Ti2VNi3 (R-3m)
functional: WC
average DOS within approximately ±0.2 eV of the Fermi level: 1.372 states/eV per atom

Pt8Zr (I4/mmm), on the lattice of Pt8Al
functional: GGA-PBEsol
average DOS within approximately ±0.2 eV of the Fermi level: 0.861 states/eV per atom